Simulation summary

surface reaction CH2CCH2* + O* ⟶ CH2CCH* + OH* on the Ru(10-11) slab by rev-vdW-DF2 (remark: this method missed its lab check) -> Ea relative to separately adsorbed reactants 1.21 eV
the reaction Si2H6* + F* → SiH3SiH2* + HF* on Mo(111) by optB88-vdW//rev-vdW-DF2 (remark: the same calculation in rev-vdW-DF2 missed its lab check; the path may rise further; only an estimate, as no saddle converged; further bonds break past the saddle; the top lies below the separated reactants or products) -> Ea relative to separately adsorbed reactants 0.13 eV
surface reaction CH3C(O)2CHC(CH3)O* + O* ⟶ CH3C(O)2CHC(CH2)O* + OH* on the Rh(211) slab by r²SCAN+rVV10//rev-vdW-DF2 (remark: the same calculation in rev-vdW-DF2 missed its lab check; the slab's lower magnetic state isn't used) -> Ea relative to separately adsorbed reactants 1.04 eV
reaction Ti(CH3)CpCl2* + H* → TiCpCl2* + CH4* on Al-terminated Al3Ti(110) by rev-vdW-DF2 (remark: this method missed its lab check; the barrier may be far too high, as the path may not begin at the reactant's lowest pose) -> Ea relative to separately adsorbed reactants 0.96 eV
surface reaction Ir(CH2CHCHCH2)* + O* ⟶ Ir(CH2CHCCH2)* + OH* on the Ir(111) slab by r²SCAN+rVV10//rev-vdW-DF2 (remark: the same calculation in rev-vdW-DF2 missed its lab check) -> Ea relative to separately adsorbed reactants 1.79 eV
reaction SiI* + H* → HI* + Si* on Si-terminated tetragonal MoSi2(112) precovered with 7.3 Si per nm², surface cell area 1.24 nm² by rev-vdW-DF2 (remark: this method missed its lab check on clean surfaces' barriers; the surface itself rearranges; the layer rearranges into a lower form than its reference; an adsorbed state may be short-lived; the search may have missed a lower arrangement of the layer; only an estimate, as no saddle converged) -> Ea relative to separately adsorbed reactants 2.28 eV
*Al(CH3)2BrCl + *TaBr4 → *Ta(CH3)Br4 + *Al(CH3)BrCl on Al-terminated Al3Ta(110) by RPBE//rev-vdW-DF2 (remark: only an estimate, as no saddle converged) -> Ea relative to separately adsorbed reactants 2.44 eV